Computed values

B2GP-PLYP-D3(BJ)//ωB97X-D3(BJ) run on gas-phase DEA pathway of MgI(NH2) with MgI⁻ as the ionic fragment and NH2 as the neutral fragment (remark: not checked against measurements) finished: thermochemical threshold energy at 0 K = 1.79 eV
HSE06-D3(BJ)//r²SCAN+rVV10 run on OH-terminated amorphous Al2O3 (7.2 OH nm⁻²), MoOCl4 adsorbed on a full inhibitor layer of bis(dimethylamino)dimethylsilane (bound by SiMe2(NMe2)2 + H* → SiC4H12N* + C2H7N; 1.8 per nm²), 1.11 nm² cell (remark: not checked against measurements; its electronic state is in doubt; one patch of a glass that a learned potential made; the slab has a lower form) finished: molecular adsorption energy (negative if bound) = -0.72 eV
a collision-limit estimate on r²SCAN-D4//PBE0-D3(BJ) run on gas-phase reaction V(NMe2)4 → V(NMe2)3 + NMe2 (remark: not checked against measurements) finished: log10 of an upper bound on the high-pressure rate constant in s⁻¹ (200 °C) = -11.6, log10 of an upper bound on the high-pressure rate constant in s⁻¹ (300 °C) = -6.0, log10 of an upper bound on the high-pressure rate constant in s⁻¹ (400 °C) = -2.0
DFT-LDA run on uncharged 180° domain wall in an NbOI2-type monolayer of NbOI2, at +4% strain along the metal-oxygen chain axis with the other axis held, started within a pair of chains, two walls per 2 cells (remark: not checked against measurements; the wall may be at a saddle, and functionals differ widely) finished: wall energy (negative if stripes are preferred) = 1.28 meV/Å, peak polar displacement between the walls as a share of the uniform layer's = 0.99
r²SCAN+rVV10 run on AlCl3 adsorbed on AlN(10-10) carrying a single NH2 on every top-layer Al and a single H on every top-layer N, coverage 1.08 per nm², intact (remark: not checked against measurements; counts from the monomer, though the vapour can be largely dimers) finished: adsorption energy (negative if bound) = -2.47 eV
LDA on r²SCAN+rVV10 geometries run on a shorted capacitor of polar (Pca21) Hf0.5Zr0.5O2 (001) between Ir(110) electrodes, 8 cation planes thick, ordered alloy, fcc Ir strained to fit the film, abrupt single-domain model, polarization counted from cubic fluorite (remark: the same calculation in r2SCAN+rVV10 missed its lab check; includes any change in the interface's bonding) finished: change in the electron barrier on polarization switching (pointing away from the electrode minus toward it) = -0.09 eV
ωB97M-V//ωB97X-D3(BJ) run on gas-phase dissociation HfH(NMe2)⁺ → HfH + NMe2⁺ (remark: not checked against measurements; a ground state's spin is unsure; the ion is taken intact, though it has a lower isomer) finished: dissociation energy at 0 K = 6.49 eV
r²SCAN+rVV10//rev-vdW-DF2 run on adsorbed SiF3CH3 on Mo(110) (remark: the same calculation in rev-vdW-DF2 missed its lab check on binding energies) finished: harmonic free energy of adsorption at 10 Pa (200 °C) = 0.67 eV, harmonic free energy of adsorption at 10 Pa (300 °C) = 0.89 eV, harmonic free energy of adsorption at 10 Pa (400 °C) = 1.11 eV